When AlGa2NP2 (P3m1) (+3% biaxial strain in the (0001) plane, other dimensions held) is calculated with DFT (r2SCAN), the mean distance to the nearest neighbour is 2.170 Å, the shortest distance from P to its first shell of neighbours is 2.331 Å and the longest distance from P to its first shell of neighbours is 2.361 Å. We ran DFT-PBEsol on Ag2Au4YLa5 (I4mm) and found that its volume is 25.4 Å³/atom. We ran WC on In2Rh (I4/mcm) and found that its formation energy is -0.31 eV/atom. We ran DFT (r2SCAN) on Al2InNAs2 (P3m1) (-3% biaxial strain in the (0001) plane) and found that its volume is 19.2 Å³/atom. We ran PET-OMat-S (machine-learned potential) on Sr3Zn3BiAs2H3 (R3) (at 10 GPa) and found that its volume is 17.2 Å³/atom. We ran DFT (r2SCAN) on BaCa2F6 (Immm) and found that its volume is 15.5 Å³/atom. When Cs4TlI4Cl (I4) (+0.8% uniaxial strain along [100]) is calculated with DFT-PBEsol (remark: without LO-TO splitting), the highest zone-center phonon is 110 cm-1. We ran PBEsol+D3(BJ) on BaKSb (F-43m) and found that its Poisson's ratio (Hill average) is 0.319, its longitudinal speed of sound in a polycrystal is 3.062 km/s, its transverse speed of sound in a polycrystal is 1.577 km/s and its elastic Debye temperature is 150.5 K.